DFT results

1. monoclinic ZrO2 (P21/c), interstitial O, charge 0, on the O site with 3 Zr at 2.05 to 2.16 Å: r²SCAN (remark: such values missed their lab check, which had only other elements) initial-state Zr 3d binding-energy shift from the perfect crystal (one atom 2.2 Å from the defect's centre) 0.29 eV, initial-state Zr 3d binding-energy shift from the perfect crystal (one atom 2.3 Å from the defect's centre) 0.19 eV, initial-state Zr 3d binding-energy shift from the perfect crystal (one atom 2.4 Å from the defect's centre) 0.24 eV, initial-state Zr 3d binding-energy shift from the perfect crystal (one atom 3.1 Å from the defect's centre) 0.04 eV, initial-state Zr 3d binding-energy shift from the perfect crystal (one atom 3.2 Å from the defect's centre) 0.05 eV, initial-state Zr 3d binding-energy shift from the perfect crystal (one atom 3.3 Å from the defect's centre) 0.03 eV
2. gas-phase fragmentation of Ni(OAc) into atomic nickel and OAc: PBE0-D3(BJ)//ωB97X-D3(BJ) (remark: not checked against measurements) bond dissociation energy at 0 K 3.73 eV
3. OH-terminated α-cristobalite SiO2(101) bearing 4.9 single Si–OH groups per square nanometer, Ga atom (in Cl3GaHHfO2; bonded to 2 O, and to 2 O of the surface) of the adsorbed product of the step Ga-O-H* + HfCl4 → Ga-O-HfCl3* + HCl (earlier: GaMe3 binds at O-H and loses Me as CH4, then H2O replaces the grafted group's Me with OH, releasing CH4 (twice)), 0.61 nm⁻² coverage: r2SCAN ΔSCF on r2SCAN+rVV10 geometries (remark: its lab check passed, but had no case like this; its calibration, in a metal, may not carry over; the product may have lower forms) core-level Ga 2p3/2 binding energy (from the vacuum level of the adsorbate-free surface, calibrated to one measured line) 1123.99 eV
4. O vacancy with added 2 F near the interface of SiO2 on the polar faces of GaN, 0.7 Å into amorphous SiO2 from interface 1 (Ga face, (0001), of GaN): HSE06 (remark: one site in one model; shallow levels aren't counted) stable charge across the gap of GaN 0.00 e